C (Fd-3m), interstitial arsenic (As$_\text{i}$), q = +2, spin S = 1/2
functional: DFT-PBEsol
remark: from a small supercell, whose images affect the defect strongly
on-site IFC of As (softest axis): 41.2 eV/Å²
on-site force constant of As along the intermediate principal axis: 50.5 eV/Å²
on-site force constant of As along the stiffest direction: 52.7 eV/Å²

MgO, arsenic replacing magnesium (AsMg), charge state +3
functional: DFT-HSE06
As self-force constant (same in all directions): 37.6 eV/Å²

GaP, arsenic replacing gallium (AsGa), neutral charge state
functional: DFT-HSE06
remark: from a small supercell, whose images affect the defect strongly; the force constants are rough
As self-force constant (same in all directions): 9.4 eV/Å²

3C-SiC (F-43m), arsenic replacing silicon (AsSi), charge state +1
functional: DFT-r2SCAN
As self-force constant (same in all directions): 28.6 eV/Å²